Calculations on the reaction [C4H9S]* + HfCl4 → Cl* + [C4H9S]HfCl3* at a full inhibitor layer of butanethiol (bound by BuSH → C4H9S* + H*; 4.4 per nm²) on bare NiSi(010) surface, indexed in Pnma with b as the shortest axis (1.13 nm² supercell) with optB88-vdW//r2SCAN+rVV10 (remark: not checked against measurements; the slab has a lower form) yield a TS energy relative to separated reactants of -0.17 eV and an activation energy from the adsorbed state of 0.63 eV.

Calculations on the reaction H2(g) + Cl* → H* + HCl(g) (exchange with a surface group; the two bonds swap partners) at a surface Sn atom next to Ge on Cl-covered Ge(001)-2×1 (2.56 nm² cell) with transition-state theory on ωB97M-V//r2SCAN+rVV10 (remark: not checked against measurements) yield a log10 of the reaction rate per free site in s⁻¹ from the gas at 1 Torr and 300 °C of -12.5, a log10 of the reaction rate per free site in s⁻¹ from the gas at 1 Torr and 400 °C of -10.0 and a log10 of the reaction rate per free site in s⁻¹ from the gas at 1 Torr and 500 °C of -8.2.

Calculations on isolated Au atom on defective free-standing ML GaSe (one V_Se, upper face) with RPBE on r2SCAN+rVV10 geometries (remark: not checked against measurements; the highest hop lies on one face, not in the crossing) yield a top-to-bottom penetration barrier (Eb) from the as-landed adsorbed state of 2.35 eV and a ΔE‡ for upward passage through the sheet, relative to the landing site on the lower face of 0.47 eV.

With RPBE ΔSCF on r2SCAN+rVV10 geometries, we obtain for a surface Co atom (bonded to 7 Si, and to Si of the adsorbate; 0.5 Å below the adsorbate-free surface's top heavy atom; one of 2 alike) beside reacted Si2H6 (split into SiH3 (on Co) and SiH3 (on Co and Si)) on Si-terminated bare CoSi2(111) surface (outermost trilayer Si-Co-Si) (adsorption density 0.91 nm⁻²) (remark: its lab check passed, but had no case like this; its calibration, in a metal, may not carry over; other products may be lower) a BE(Co 2p3/2) relative to the Fermi edge with single-line experimental calibration of 778.59 eV.

Calculations on Pca2₁ Hf0.5Zr0.5O2 with 6.25% La on cation sites, compensated by vacancies on 1.56% of O sites (ε = +3% (biaxial), (111) film, Hf15Zr15La2O63 SQS supercell, uniform P reversal, oxygen moving across the cation planes via a Pbcm structure) with r2SCAN+rVV10 (remark: not checked against measurements) yield a polarization reversal barrier of 153.1 meV per formula unit, a relative energy of the reversed state (initial state = 0, dopants not redistributed) of -2.2 meV per formula unit, a half the switched polarization along c of 72.9 μC cm⁻² and an out-of-plane Ps of 41.0 μC cm⁻².

Calculations on randomly distributed Cu vacancies in CuAl2 (copper dialuminide) (I4/mcm, no. 140) (6.2 defects per 100 lattice sites, i.e. 19% of the Cu sublattice, static lattice, directionally averaged) with PBEsol + Kubo-Greenwood (remark: not checked against measurements) yield a residual (zero-temperature) resistivity of 10.3 micro-ohm cm and a concentration-normalised residual resistivity of the defects of 1.7 μΩ cm per % of sites.

With r2SCAN+rVV10, we obtain for the reaction OH(surface) + 1/2 Cl2(g) → Cl(surface) + 1/2 O2(g) + 1/2 H2(g) on β-Si3N4(0001) terminated by 6.0 OH and 6.0 NH per nm², after substitution of 2.0 OH per nm² by Cl (1.50 nm² surface cell) (remark: not checked against measurements; the starting surface has a lower form) an average reaction energy from zero to this coverage of 1.78 eV.

With r2SCAN+rVV10, we obtain for a lone Ru ad-atom on Au(100) (remark: this method missed its lab check on metal adatoms; the adatom is metastable, as it's lower once it enters or rearranges the surface) an Eb of the adatom relative to the free atom (negative = bound) of -4.018 eV.